Simulation summary

r2SCAN run on Mn at an Al site of the [1-10] Σ9 (221) symmetric tilt grain boundary in NiAl with the CsCl structure, substituting for Al 0.2 Å from the boundary plane, one solute atom per 0.74 nm² (remark: not checked against measurements) finished: segregation energy from substitutional solution in the NiAl bulk (negative when the solute is bound) = 0.01 eV